DFT results

Compound & Case & Functional & Remark & Result \\
\hline
the aqueous cleavage of the Sn-O bond of Sn(CH3)(OH)2-OSn(OH)2CH3 (a cluster model of a tin-oxo resist) by oxalic acid & 3 further explicit waters, etchant at 1 mol/L, a path on which the metal first binds the new group & ωB97M-V/C-PCM//B3LYP-D4 & this method missed its lab check; includes the metal's uptake of water; the metal may hold too few waters; forms with a further bridge, which can be much lower, were left out & Gibbs free energy of the fourth transition state (Sn-O bond cleavage) relative to the separated reactants at 25 °C -36.6 kJ/mol; product-complex free energy at 25 °C, referenced to the free reactants -45.5 kJ/mol \\
aqueous Si-O scission with HF as the etching species (Si(OSiH3)F2-OSiH3 cluster for SiO2) & associative pathway, 4 additional explicit waters, etchant concentration 1 mol/L & r²SCAN-D4/SMD//B3LYP-D4 & this method missed its lab check & Gibbs free energy of the fourth transition state (Si-O bond cleavage) relative to the separated reactants at 25 °C 34.8 kJ/mol; product-complex free energy at 25 °C, referenced to the free reactants 19.3 kJ/mol \\
attack of aqueous HF2⁻ on the SiGe cluster model SiH2(OH)-Si(SiH3)2GeH3 with cleavage of the Si–Si bond & associative pathway, 3 additional explicit waters, etchant concentration 1 mol/L & PBE0-D3(BJ)/SMD//B3LYP-D4 & this method missed its lab check & ΔG(TS4) vs. separated reactants (H transfer, 25 °C) 35.9 kJ/mol; product-complex free energy at 25 °C, referenced to the free reactants -62.8 kJ/mol \\
Si-N hydrolysis step in acidic wet etching of SiCN (modeled by the Si(CH3)(NH2)2-NHSiH3 cluster) with aqueous H3O⁺ & associative pathway, 3 additional explicit waters, etchant concentration 1 mol/L & ωB97M-V/SMD//B3LYP-D4 & this method missed its lab check & Gibbs free energy of the fourth transition state (Si-N bond cleavage) relative to the separated reactants at 25 °C -35.8 kJ/mol; product-complex free energy at 25 °C, referenced to the free reactants -102.1 kJ/mol \\
the aqueous oxidation of the Ge-Si bond of Ge(OH)3-SiH3 (a cluster model of SiGe) by H2O2 & 3 further explicit waters, etchant at 1 mol/L, multistep oxidation & ωB97M-V/C-PCM//B3LYP-D4 & this method missed its lab check; in ωB97M-V/SMD it lies below a neighboring minimum, so is no barrier from that side & Gibbs free energy of TS4 (Si–O cleavage and H transfer) relative to the separated reactants at 25 °C 7.3 kJ/mol \\
aqueous-phase Si–N bond scission by F⁻/NH4⁺ in the SiN_x model cluster SiF3-N(SiH3)2 & with 3 extra water molecules treated explicitly, 1 mol L⁻¹ preassembled etchant, via an associative pathway & r²SCAN-D4/SMD//B3LYP-D4 & this method missed its lab check & fourth transition-state free energy with respect to infinitely separated reactants (2 hydrogen transfers, 25 °C) -13.3 kJ/mol; Gibbs free energy of the fourth intermediate (adduct) relative to the separated reactants at 25 °C -34.0 kJ/mol; Gibbs energy at 25 °C of the fifth transition state, in which the silicon–nitrogen bond breaks, measured from the separate reactants -31.3 kJ/mol; product-complex free energy at 25 °C, referenced to the free reactants -53.5 kJ/mol \\
the aqueous cleavage of the Si-O bond of SiF3-OGe(OH)3 (a cluster model of SiGe's oxide) by OH⁻ & 3 further explicit waters, etchant at 1 mol/L, associative path & ωB97M-V/SMD//B3LYP-D4 & this method missed its lab check; the vibrations don't confirm a saddle & Gibbs free energy of the fourth transition state (Si-O bond cleavage) relative to the separated reactants at 25 °C -28.7 kJ/mol \\
aqueous Si-Sn scission with HF2⁻ as the etching species (SiF3-SnH3 cluster for SiGeSn) & associative pathway, 3 additional explicit waters, etchant concentration 1 mol/L & r²SCAN-D4/SMD//B3LYP-D4 & this method missed its lab check & ΔG(TS4) vs. separated reactants (H transfer, 25 °C) -42.8 kJ/mol; product-complex free energy at 25 °C, referenced to the free reactants -135.9 kJ/mol \\
Si-N bond breaking in silicon nitride (modeled by the cluster SiF3-NHSiH3) by H2O with assistance from 1,2-ethanediamine in aqueous solution & associative pathway, 3 additional explicit waters, etchant concentration 1 mol/L & ωB97M-V/SMD//B3LYP-D4 & this method missed its lab check; in ωB97M-V/SMD it lies below a neighboring minimum, so is no barrier from that side & ΔG(TS4) vs. separated reactants (H transfer, 25 °C) -20.4 kJ/mol; Gibbs energy at 25 °C of the fifth transition state, in which the silicon–nitrogen bond breaks, measured from the separate reactants -20.5 kJ/mol \\
aqueous H2O2/H3O⁺ oxidation of the In-As bond in the InAs model cluster In(OH)2(H2O)-AsH2 & stepwise oxidation mechanism, with 3 additional explicit waters, etchant as a preformed complex at 1 M & LC-ωPBE-D3(BJ)/SMD//B3LYP-D4 & this method missed its lab check; the vibrations don't confirm a saddle; includes the metal's uptake of water; the metal may hold too few waters & Gibbs free energy of the fourth transition state (In-As bond cleavage) relative to the separated reactants at 25 °C -312.9 kJ/mol \\
aqueous reaction Si(OH)3-NH2 + F⁻ (Si–N cleavage, SiN_x cluster model) & associative pathway, 2 additional explicit waters, etchant concentration 1 mol/L & ωB97M-V/SMD//B3LYP-D4 & this method missed its lab check & Gibbs free energy of the fourth transition state (Si-N bond cleavage) relative to the separated reactants at 25 °C 9.3 kJ/mol; product-complex free energy at 25 °C, referenced to the free reactants -18.2 kJ/mol \\
HF2⁻-induced Si–Si cleavage of SiHF2-SiH3 in water (cluster model for Si) & associative pathway, 3 additional explicit waters, etchant concentration 1 mol/L & r²SCAN-D4/SMD//B3LYP-D4 & this method missed its lab check; in ωB97M-V/SMD it lies below a neighboring minimum, so is no barrier from that side & fourth transition-state free energy with respect to infinitely separated reactants (2 hydrogen transfers, 25 °C) 2.9 kJ/mol \\
Si–N bond-breaking reaction between H3PO4 and Si(NH2)2F-NHSiH3 (silicon nitride in the cluster approximation) under aqueous conditions & 1 further explicit water, etchant at 1 mol/L, associative path & ωB97M-V/C-PCM//B3LYP-D4 & this method missed its lab check; in ωB97M-V/SMD it lies below a neighboring minimum, so is no barrier from that side & ΔG(TS4) vs. separated reactants (H transfer, 25 °C) -67.8 kJ/mol; Gibbs energy change from the isolated reactants to the fifth transition state (H transfer) at 25 °C -70.7 kJ/mol \\
aqueous-phase silicon–nitrogen bond hydrolysis assisted by NH3 in silicon nitride modeled as the Si(NHSiH3)2(OH)-NHSiH3 cluster & associative pathway, 3 additional explicit waters, etchant concentration 1 mol/L & ωB97M-V/C-PCM//B3LYP-D4 & this method missed its lab check; in ωB97M-V/SMD it lies below a neighboring minimum, so is no barrier from that side & Gibbs free energy of the fourth transition state (Si-N bond cleavage) relative to the separated reactants at 25 °C 39.5 kJ/mol \\
aqueous SiF3-OSi(OSiH3)3 + F⁻ reaction (Si–O cleavage, SiO2 cluster model) & associative pathway, 3 additional explicit waters, etchant concentration 1 mol/L & r²SCAN-D4/SMD//B3LYP-D4 & this method missed its lab check & Gibbs free energy of the fourth transition state (Si-O bond cleavage) relative to the separated reactants at 25 °C -11.0 kJ/mol; product-complex free energy at 25 °C, referenced to the free reactants -36.4 kJ/mol \\
aqueous-phase silicon–nitrogen bond hydrolysis assisted by H3PO4 in silicon nitride modeled as the SiF3-N(SiH3)2 cluster & associative pathway, 3 additional explicit waters, etchant concentration 1 mol/L & r²SCAN-D4/SMD//B3LYP-D4 & this method missed its lab check & Gibbs free energy of the fourth transition state (Si-N bond cleavage) relative to the separated reactants at 25 °C 10.3 kJ/mol; product-complex free energy at 25 °C, referenced to the free reactants -16.6 kJ/mol \\
HO2⁻-induced Si–O scission in SiF3-OSiH3 (a cluster mimicking SiO2) in aqueous medium via a pathway that preserves the reagent's O–O bond & associative pathway, 3 additional explicit waters, etchant concentration 1 mol/L & DLPNO-CCSD(T)/CBS//B3LYP-D4 plus ωB97M-V/SMD solvation & this method missed its lab check & fourth transition-state free energy with respect to infinitely separated reactants (3 hydrogen transfers, 25 °C) 9.1 kJ/mol; Gibbs free energy of the fourth intermediate (adduct) relative to the separated reactants at 25 °C -12.4 kJ/mol; product-complex free energy at 25 °C, referenced to the free reactants -37.5 kJ/mol \\
aqueous Si-O scission with H2F3⁻ as the etching species (SiF3-OSiH3 cluster for SiO2) & associative pathway, 3 additional explicit waters, etchant concentration 1 mol/L & LC-ωPBE-D3(BJ)/SMD//B3LYP-D4 & this method missed its lab check & Gibbs free energy of the fourth transition state (Si-O bond cleavage) relative to the separated reactants at 25 °C -5.8 kJ/mol; product-complex free energy at 25 °C, referenced to the free reactants -29.8 kJ/mol \\
reaction in which peracetic acid oxidizes the Ge–Si bond of the SiGe model cluster Ge(OH)3–SiH3 in water & 3 additional explicit water molecules, 1 M etchant, stepwise oxidation & ωB97M-V/SMD//B3LYP-D4 & this method missed its lab check & Gibbs energy of the fourth transition state relative to the separated reactants (Ge-O forms, O-O breaks and H transfer, 25 °C) 35.0 kJ/mol; product-complex free energy at 25 °C, referenced to the free reactants -434.2 kJ/mol \\
HF2⁻-mediated Si–N bond breaking in the SiF3-NHSi(OH)3 cluster model of silicon nitride in water & associative pathway, 3 additional explicit waters, etchant concentration 1 mol/L & ωB97M-V/C-PCM//B3LYP-D4 & this method missed its lab check & Gibbs free energy of TS4 (Si–N cleavage and H transfer) relative to the separated reactants at 25 °C -40.5 kJ/mol; product-complex free energy at 25 °C, referenced to the free reactants -86.9 kJ/mol \\
the aqueous cleavage of the Si-N bond of Si(NH2)(OH)2-NH2 (a cluster model of silicon nitride) by water & 3 further explicit waters, in pure water, associative path & DLPNO-CCSD(T)/CBS//B3LYP-D4 plus ωB97M-V/SMD solvation & this method missed its lab check & Gibbs free energy of the fourth transition state (Si-N bond cleavage) relative to the separated reactants at 25 °C 4.5 kJ/mol; product-complex free energy at 25 °C, referenced to the free reactants -36.1 kJ/mol \\
HF-induced splitting of GeCl3-OGeH3 (GeO2 model cluster) at its Ge–O bond with H3O⁺ as co-reactant under aqueous conditions & with 3 extra water molecules treated explicitly, 1 mol L⁻¹ preassembled etchant, via an associative pathway & PBE0-D3(BJ)/SMD//B3LYP-D4 & this method missed its lab check & Gibbs free energy of TS4 (Ge–O cleavage and H transfer) relative to the separated reactants at 25 °C 54.4 kJ/mol; product-complex free energy at 25 °C, referenced to the free reactants 38.4 kJ/mol \\
aqueous cleavage of the Si-N bond of Si(NH2)3-NHSiH3 (a cluster model of silicon nitride) by acetic acid & associative pathway, 3 additional explicit waters, etchant concentration 1 mol/L & ωB97M-V/SMD//B3LYP-D4 & this method missed its lab check; in ωB97M-V/SMD it lies below a neighboring minimum, so is no barrier from that side & ΔG(TS4) vs. separated reactants (H transfer, 25 °C) 27.1 kJ/mol; Gibbs energy change from the isolated reactants to the fifth transition state (H transfer) at 25 °C 28.5 kJ/mol \\
the aqueous cleavage of the Si-O bond of SiF3-OSi(CH3)3 (a cluster model of a silylated oxide or low-k film) by H3PO4 & 3 further explicit waters, etchant at 1 mol/L, associative path & ωB97M-V/C-PCM//B3LYP-D4 & this method missed its lab check & Gibbs free energy of the fourth transition state (Si-O bond cleavage) relative to the separated reactants at 25 °C 61.3 kJ/mol; product-complex free energy at 25 °C, referenced to the free reactants 44.4 kJ/mol \\
N(CH3)4⁺-assisted Si–O cleavage by aqueous OH⁻ in the SiF3-OSiH3 model of SiO2 & with 3 extra water molecules treated explicitly, 1 mol L⁻¹ preassembled etchant, via an associative pathway & ωB97M-V/SMD//B3LYP-D4 & this method missed its lab check & Gibbs free energy of the fourth transition state (Si-O bond cleavage) relative to the separated reactants at 25 °C -27.1 kJ/mol; product-complex free energy at 25 °C, referenced to the free reactants -77.8 kJ/mol \\
acid hydrolysis of the Si–N bond in the silicon nitride cluster model Si(NH2)(OH)2-N(SiH3)2 by H3O⁺ in aqueous solution & associative pathway, 3 additional explicit waters, etchant concentration 1 mol/L & r²SCAN-D4/SMD//B3LYP-D4 & this method missed its lab check & Gibbs free energy of the fourth transition state (Si-N bond cleavage) relative to the separated reactants at 25 °C -5.1 kJ/mol; product-complex free energy at 25 °C, referenced to the free reactants -34.7 kJ/mol \\
aqueous cleavage of the Si-N bond of Si(NH2)2(OH)-NHSiH3 (a cluster model of silicon nitride) by acetic acid & associative pathway, 3 additional explicit waters, etchant concentration 1 mol/L & LC-ωPBE-D3(BJ)/SMD//B3LYP-D4 & this method missed its lab check & free energy ΔG at 25 °C of transition state 4 (formation of the Si-O bond) relative to the free reactants 1.0 kJ/mol; Gibbs free energy of the fourth intermediate (adduct) relative to the separated reactants at 25 °C -29.2 kJ/mol; Gibbs energy change from the isolated reactants to the fifth transition state (H transfer) at 25 °C 5.1 kJ/mol; free-energy difference at 25 °C (fifth intermediate, an adduct, minus separated reactants) 2.5 kJ/mol; Gibbs energy of the sixth transition state relative to the separated reactants (H transfer, 25 °C) 7.1 kJ/mol; free energy of the sixth intermediate, an adduct, with respect to the isolated reactants at 25 °C 2.8 kJ/mol \\
the aqueous cleavage of the Si-N bond of SiF3-NHSiH3 (a cluster model of silicon nitride) by water (helped by H3PO4) & 3 further explicit waters, etchant at 1 mol/L, associative path & r²SCAN-D4/SMD//B3LYP-D4 & this method missed its lab check; in ωB97M-V/SMD it lies below a neighboring minimum, so is no barrier from that side & ΔG(TS4) vs. separated reactants (H transfer, 25 °C) -40.3 kJ/mol \\
aqueous cleavage of the Sn-O bond of Sn(OH)3-OGa(OH)2(H2O) (a cluster model of an oxide of In, Ga, Zn or Sn, such as IGZO or ITO) by H3PO4 & 3 added explicit waters, c(etchant) = 1 mol/L, via initial addition of the new group to the metal & LC-ωPBE-D3(BJ)/SMD//B3LYP-D4 & this method missed its lab check; in ωB97M-V/SMD it lies below a neighboring minimum, so is no barrier from that side; includes the metal's uptake of water; the metal may hold too few waters; forms with a further bridge, which can be much lower, were left out & Gibbs free energy of the fourth transition state (Sn-O bond cleavage) relative to the separated reactants at 25 °C -39.6 kJ/mol \\
OH⁻-mediated Si–N bond breaking in the Si(OH)2F-NHSiH3 cluster model of silicon nitride in water & associative pathway, 3 additional explicit waters, etchant concentration 1 mol/L & ωB97M-V/C-PCM//B3LYP-D4 & this method missed its lab check & Gibbs free energy of the fourth transition state (Si-N bond cleavage) relative to the separated reactants at 25 °C -0.5 kJ/mol; product-complex free energy at 25 °C, referenced to the free reactants -51.8 kJ/mol \\
hydrolysis of the Si–N bond in the silicon nitride cluster model Si(NHSiH3)(NH2)2-NH2 by water in aqueous solution & model with 3 extra explicit waters, reacting associatively in pure water & PBE0-D3(BJ)/SMD//B3LYP-D4 & this method missed its lab check & Gibbs free energy of the fourth transition state (Si-N bond cleavage) relative to the separated reactants at 25 °C -7.2 kJ/mol; product-complex free energy at 25 °C, referenced to the free reactants -53.0 kJ/mol \\
aqueous reaction Si(NH2)F2-NH2 + F⁻ (Si–N cleavage, SiN_x cluster model) & associative pathway, 3 additional explicit waters, etchant concentration 1 mol/L & ωB97M-V/SMD//B3LYP-D4 & this method missed its lab check & free energy ΔG at 25 °C of transition state 4 (formation of the Si-F bond) relative to the free reactants 26.6 kJ/mol; Gibbs free energy of the fourth intermediate (adduct) relative to the separated reactants at 25 °C -13.5 kJ/mol; Gibbs energy change from the isolated reactants to the fifth transition state (H transfer) at 25 °C -10.2 kJ/mol; free-energy difference at 25 °C (fifth intermediate, an adduct, minus separated reactants) -15.3 kJ/mol; Gibbs energy of the sixth transition state relative to the separated reactants (H transfer, 25 °C) -1.3 kJ/mol; free energy of the sixth intermediate, an adduct, with respect to the isolated reactants at 25 °C -3.5 kJ/mol \\